{"formula": "rhombohedral TiNb2CrN4", "sg": "R3m", "xc": "PET-OMat-S (machine-learned potential)", "lowest optical phonon at the zone centre (negative if imaginary) [cm⁻¹]": 103.5}
{"formula": "Pt3PdFe4", "sg": "P4mm", "xc": "PBEsol", "lowest optical phonon at the zone centre (negative if imaginary) [cm⁻¹]": 34.08}
{"formula": "tetragonal Ta2W2Ru", "sg": "I4/mmm", "xc": "HSE06", "lowest optical phonon at the zone centre (negative if imaginary) [cm⁻¹]": 107.4}
{"formula": "trigonal InGeS3", "sg": "P-31m", "xc": "rev-vdW-DF2", "lowest optical phonon at the zone centre (negative if imaginary) [cm⁻¹]": 47.83}
{"formula": "Zr6O2N", "sg": "P-31m", "xc": "PBEsol", "lowest optical phonon at the zone centre (negative if imaginary) [cm⁻¹]": 119.0}
{"formula": "tetragonal U2PtC2", "sg": "I4/mmm", "xc": "PBEsol", "lowest optical phonon at the zone centre (negative if imaginary) [cm⁻¹]": 98.34}
{"formula": "cubic CdSnBi2", "sg": "Fm-3m", "xc": "PBEsol", "lowest optical phonon at the zone centre (negative if imaginary) [cm⁻¹]": 58.36}
{"formula": "Pd6Pt", "sg": "C2/m", "xc": "PBEsol", "lowest optical phonon at the zone centre (negative if imaginary) [cm⁻¹]": 94.70}
{"formula": "orthorhombic Li2PdSe2", "sg": "Cmc21", "xc": "PBEsol", "lowest optical phonon at the zone centre (negative if imaginary) [cm⁻¹]": 20.39}
{"formula": "hexagonal CsCuSe", "sg": "P63/mmc", "xc": "PET-MAD-S 1.6 (machine-learned potential)", "lowest optical phonon at the zone centre (negative if imaginary) [cm⁻¹]": 45.67}
{"formula": "hexagonal aluminium phosphide", "sg": "P63/mmc", "xc": "LDA", "lowest optical phonon at the zone centre (negative if imaginary) [cm⁻¹]": -259.6}
{"formula": "trigonal Nb5WC3N3", "sg": "P3m1", "xc": "PET-OMAD-S (machine-learned potential)", "lowest optical phonon at the zone centre (negative if imaginary) [cm⁻¹]": 73.68}
{"formula": "Hf6Ga2C", "sg": "P4/mmm", "xc": "PBEsol", "lowest optical phonon at the zone centre (negative if imaginary) [cm⁻¹]": 77.10}
{"formula": "tetragonal CsNaPo", "sg": "P4/nmm", "xc": "PET-MAD-S 1.6 (machine-learned potential)", "lowest optical phonon at the zone centre (negative if imaginary) [cm⁻¹]": 39.17}
{"formula": "In2Al5P7", "sg": "R3m", "xc": "PET-OMAD-S (machine-learned potential)", "lowest optical phonon at the zone centre (negative if imaginary) [cm⁻¹]": 36.59}
{"formula": "trigonal SrLaZn2Si2", "sg": "P-3m1", "xc": "BLYP", "lowest optical phonon at the zone centre (negative if imaginary) [cm⁻¹]": 82.03}
{"formula": "hexagonal MgZrTe2", "sg": "P63/mmc", "xc": "SOGGA11", "lowest optical phonon at the zone centre (negative if imaginary) [cm⁻¹]": 50.86}
{"formula": "trigonal PdAg2CuIn2", "sg": "P3m1", "xc": "SevenNet-0 (machine-learned potential)", "lowest optical phonon at the zone centre (negative if imaginary) [cm⁻¹]": 39.14}
{"formula": "Ni2Cu2In5Bi", "sg": "P3m1", "xc": "SevenNet-l3i5 (machine-learned potential)", "lowest optical phonon at the zone centre (negative if imaginary) [cm⁻¹]": 35.14}
{"formula": "RbAgPtF6", "sg": "P312", "xc": "PBEsol", "lowest optical phonon at the zone centre (negative if imaginary) [cm⁻¹]": 28.11, "mean electronic relative permittivity": 2.487, "long-wavelength refractive index (mean over directions)": 1.577, "birefringence (extraordinary less ordinary index)": -0.184}
{"formula": "trigonal V2PdAgS4", "sg": "P312", "xc": "PET-MAD-S 1.6 (machine-learned potential)", "lowest optical phonon at the zone centre (negative if imaginary) [cm⁻¹]": 34.62}
{"formula": "tetragonal Ta2AuNiCu2In2", "sg": "P-4m2", "xc": "HSE06", "lowest optical phonon at the zone centre (negative if imaginary) [cm⁻¹]": 51.61}
{"formula": "hexagonal Cu6InSn", "sg": "P-6m2", "xc": "PBEsol", "lowest optical phonon at the zone centre (negative if imaginary) [cm⁻¹]": 83.63}
{"formula": "monoclinic BaBiPS4", "sg": "C2/m", "xc": "PET-OMAD-S (machine-learned potential)", "lowest optical phonon at the zone centre (negative if imaginary) [cm⁻¹]": -44.28}
{"formula": "tetragonal Mg5RhCu", "sg": "P4/mmm", "xc": "PBEsol", "lowest optical phonon at the zone centre (negative if imaginary) [cm⁻¹]": 74.32}
{"formula": "tetragonal ScTi3P2", "sg": "I4mm", "xc": "PET-OMat-S (machine-learned potential)", "lowest optical phonon at the zone centre (negative if imaginary) [cm⁻¹]": 169.1}
{"formula": "RuCo2Ni2", "sg": "C2/m", "xc": "PET-OMat-S (machine-learned potential)", "lowest optical phonon at the zone centre (negative if imaginary) [cm⁻¹]": 139.0}
{"formula": "trigonal SrVAsO6", "sg": "P312", "xc": "PET-MAD-S 1.6 (machine-learned potential)", "lowest optical phonon at the zone centre (negative if imaginary) [cm⁻¹]": 42.89}
{"formula": "hexagonal neptunium(III) fluoride", "sg": "P63/mmc", "xc": "SevenNet-0 (machine-learned potential)", "lowest optical phonon at the zone centre (negative if imaginary) [cm⁻¹]": 44.15}
{"formula": "tetragonal Mg2Co2Ge", "sg": "P4/mbm", "xc": "PBEsol", "lowest optical phonon at the zone centre (negative if imaginary) [cm⁻¹]": 96.34}
{"formula": "tetragonal U2OsC2", "sg": "I4/mmm", "case": "(001) biaxial strain, ε = +3.6%", "xc": "LDA", "lowest optical phonon at the zone centre (negative if imaginary) [cm⁻¹]": 81.90}
{"formula": "trigonal YGaN2", "sg": "P3m1", "xc": "PET-OMAD-S (machine-learned potential)", "lowest optical phonon at the zone centre (negative if imaginary) [cm⁻¹]": 56.02}